DFT results

crystal  space group  case  functional  remark  substitution energy [eV]
Ga<sub>5</sub>AlNP<sub>5</sub>  #6  Cd dopant on a Ga site (site 4 of 5), on 1 of 10 sublattice sites  AM05  doubtful: it includes the strain energy of another functional's geometry  1.60
Mg2SnSiN4  P21  C substituting for N (site 4 of 4), 1 in 16  PET-OMat-S (machine-learned potential)  -  3.58
ordered In<sub>0.5</sub>Ga<sub>0.5</sub>Se  #187  Cl dopant on a Se site (site 2 of 4), on 1 of 24 sublattice sites  r²SCAN+D3(BJ)  doubtful  0.90
SrAu2Ag2  I4/mmm  Pd substituting for Ag, 1 in 10  r2SCAN meta-GGA  -  -0.30
fergusonite LaNbO4  C2/c  In substituting for Nb, 1 in 4  r2SCAN meta-GGA  -  8.99
rhombohedral KNbO<sub>3</sub>  #160  In dopant on a Nb site, on 1 of 7 sublattice sites  r2SCAN meta-GGA  -  8.26
CaRh<sub>2</sub>Ge<sub>2</sub>  #139  Zr dopant on a Ca site, on 1 of 5 sublattice sites  PET-OMAD-S (machine-learned potential)  -  0.77
SrPdZnGa  R3m  Ba substituting for Sr, 1 in 8  HSE06 hybrid DFT  -  0.07
La<sub>2</sub>ScZn<sub>3</sub>Ga<sub>4</sub>  #21  Sn dopant on a Zn site (4-fold site), on 1 of 9 sublattice sites  r2SCAN meta-GGA  -  -0.48
pyrite-type SnO<sub>2</sub>  #205  Lu dopant on a Sn site, on 1 of 8 sublattice sites  DFT-LDA  doubtful: it includes the strain energy of another functional's geometry  -2.92
MgV<sub>2</sub>O<sub>4</sub>  #141  Sb dopant on a vanadium site, on 1 of 8 sublattice sites  DFT (PBEsol)  doubtful  4.32
V<sub>7</sub>Rh  #229  Cu dopant on a Rh site, on 1 of 4 sublattice sites  r2SCAN meta-GGA  -  2.01
ordered Ge<sub>0.5625</sub>Si<sub>0.4375</sub>  #8  As dopant on a Ge site (site 8 of 9), on 1 of 18 sublattice sites  r2SCAN meta-GGA  -  0.62
PdTl2F6  P-3m1  Pb substituting for Tl, 1 in 6  optB88-vdW  doubtful: it includes the strain energy of another functional's geometry  -0.94
HfMoGe  #157  Zr dopant on a Hf site, on 1 of 9 sublattice sites  HSE06 hybrid DFT  -  -0.14
rhombohedral Li2AgTlCl6  R3, #146  titanium on the thallium site, substituted fraction x = 1/4  r²SCAN+D3(BJ)-ATM  -  -3.87